Simulation summary

formula	case	theory	remark	result
F/Si(100)-(2×1) with F-Si-Si-F dimers	etch step F2(g) → F (on a further Si and a further Si) + F (on the site's neighbour Si), with the surface's Si-Si parted (the first reaction of F2 near the Si-Si dimer bond of (*O)2(*SiF)SiF; O inserted in two of its back bonds), in-plane cell area of 1.18 nm²	HSE06-D3(BJ)//r2SCAN+rVV10	not checked against measurements	adsorption energy E_ads before reaction (negative = exothermic) -0.04 eV; ΔE (separated reactants → product) -6.33 eV
α-cristobalite SiO2(101) with 4.9 single silanols per nm²	etch step (*O)3GeF + HCl(g) → (*O)2GeClF + *OH (HCl breaking the Ge-O back bond; Ge in place of the reacting Si atom), 1.63 nm² cell	HSE06-D3(BJ)//r2SCAN+rVV10 with a CCSD(T) cluster correction	not checked against measurements	adsorption energy E_ads before reaction (negative = exothermic) -0.28 eV; ΔE (separated reactants → product) 0.17 eV
otherwise H-covered 4H-SiC(000-1) with bilayer steps	reaction AlCl3(g) → AlCl2* + Cl* (dissociative adsorption; AlCl2 goes to the Si atom and Cl to the C atom) at an atom of a step's edge and a top atom bonded to it (bare Si and bare C), 2.62 nm² cell	HSE06-D3(BJ)//r2SCAN+rVV10 with a ωB97M-V cluster correction	not checked against measurements	E_ads before reaction (negative = bound) -3.53 eV; reaction energy ΔE, separated reactants → product -1.16 eV
H-covered pseudomorphic Si0.5Ge0.5(001)-2×1 with the in-plane lattice of Si, film strain −2.0%	reaction Si3H8(g) + H* → SiH3* + Si2H6(g) (exchange with a surface group; the molecule's Si atom gives one of its own H atoms to the leaving group, and takes the surface's) at a surface Si atom, surface supercell of 2.36 nm²	r2SCAN+rVV10	not checked against measurements; one random arrangement of the alloy	E_ads before reaction (negative = bound) -0.44 eV; net reaction energy including product desorption, from separated reactants to separated products -0.24 eV; reaction energy from separated reactants to adsorbed products, before desorption -0.44 eV; desorption energy E_des (gaseous product) 0.20 eV
clean α-Al2O3(0001) surface	reaction AlCl3 → AlCl2* + Cl* (dissociative adsorption), surface supercell of 1.37 nm²	RPBE//r2SCAN+rVV10	not checked against measurements	E_ads before reaction (negative = bound) -4.11 eV